Calculated properties

| Crystal | Symmetry | Case | experimental value | Theory | Remark | Defect formation energy [eV] |
|---|---|---|---|---|---|---|
| hexagonal WNbS4 | #187 | neutral W-site vacancy, 24-atom supercell, elemental reference states | - | PET-OMAD-S (machine-learned potential) | doubtful: it includes the strain energy of another functional's geometry | 6.20 |
| SiGe | C2/m | neutral Si vacancy, under -1% of biaxial strain in the (11-20) plane ({110} on the underlying cubic axes), 36-atom cell, Si-rich | - | LDA | doubtful | 2.88 |
| tetragonal CuPd3 | #139 | neutral Pd-site vacancy (site 1 of 2), Cu-rich case, periodic cell with 32 atoms | - | PET-OMAD-S (machine-learned potential) | - | 1.42 |
| alpha-Zr | - | neutral vacancy, 36-atom supercell, elemental reference states | Zr (β (bcc), Im-3m): vacancy formation energy = 1.75 eV | GGA-PBEsol | - | 2.14 |
| tetragonal Fe4InAgO8 | #119 | neutral interstitial O, 28-atom supercell, elemental reference states | - | WC | doubtful: it includes the strain energy of another functional's geometry | -0.20 |
| Ba2Pd7Hg3O14 | C2/m | neutral Hg interstitial, 26-atom cell, from the pure elements | - | PW91 | doubtful: it includes the strain energy of another functional's geometry | 1.01 |
| tetragonal PdFeV2 | #123 | neutral vanadium-on-Fe antisite defect, 32-atom supercell, elemental reference states | - | PW91 | doubtful: it includes the strain energy of another functional's geometry | 0.60 |
| orthorhombic perovskite TiBaO3 | - | neutral interstitial O, 30-atom supercell, elemental reference states | - | GGA-PBE | - | 1.59 |
| monoclinic Al2Zn3Pt3 | #6 | neutral Zn-site vacancy (next to 3 Al, 6 Pt and 4 Zn), 32-atom supercell, elemental reference states | - | r²SCAN | - | 0.91 |
| SnC | P63mc | neutral C vacancy (site 2 of 2), under +0.8% of biaxial strain in the (0001) plane, 32-atom cell, C-rich | - | PET-OMat-S (machine-learned potential) | - | 0.19 |
| BiSb3Te6 | - | neutral Sb-on-Te antisite defect (site 3 of 6) in a sheet, 20-atom supercell, elemental reference states | - | LDA | doubtful: it includes the strain energy of another functional's geometry | 1.04 |
| icosahedral boron arsenide (B6As) | - | neutral O interstitial, As-rich case, periodic cell with 56 atoms | - | revPBE | doubtful: it includes the strain energy of another functional's geometry | -0.63 |
| hexagonal Al2SeS | #187 | neutral S-site vacancy, 32-atom supercell, elemental reference states | - | rev-vdW-DF2 | doubtful: it includes the strain energy of another functional's geometry | 3.85 |
| tetragonal ZnCaRb2F6 | #123 | neutral F-site vacancy (next to 1 Zn), 30-atom supercell, elemental reference states | - | PBEsol+D3 | doubtful: it includes the strain energy of another functional's geometry | 6.35 |
| triclinic In6PAs5 | #1 | neutral P-on-As antisite defect (site 1 of 5), 24-atom supercell, elemental reference states | - | r²SCAN | - | 0.08 |
| orthorhombic AgTa2 | #65 | neutral Ta-on-Ag antisite defect, Ag-rich case, periodic cell with 36 atoms | - | MACE-MPA-0 (machine-learned potential) | - | -1.06 |